Computed values

[r2SCAN molecular dynamics] Cl/TiN(100) at a coverage of 8.4 atoms/nm² on the initially bare surface, recoil ejection of TiCl from the surface, single 10.87 eV recoil event, entire TiCl fragment knocked perpendicularly away from the surface, initially held by 5 Ti–N bonds with its Ti atom 2.21 Å lower than the highest atom, lateral cell area 0.71 nm², 0 K: net restoring force F acting on the recoiling TiCl at 224.99 fs = 0.28 eV/Å